Computed values

Q: What does transition-state theory on r²SCAN+rVV10 give for the reaction Si-O + NH3 → Si-NH2 + H-O of one molecule with one Si-O bond in Hf$_2$Si$_2$O$_5$N$_2$ in non-crystalline form (attack on Si bonded to 2 O and 2 N at one representative 1.65 Å bond, displacing O bonded to 1 Si and 2 Hf at 85° and 133° to the breaking bond) (remark: not checked against measurements; a learned potential made the glass; other bonds change too; may be several orders of magnitude too high; the search is unsure in glasses with a metal; the highest of 2 saddles; includes the molecule's move from another atom, where it may react more easily; a higher saddle may lie on the way; no tunnelling or back reaction)?
A: The log10(k/s⁻¹) at 25 °C, with the molecule already next to the bond is -19.9.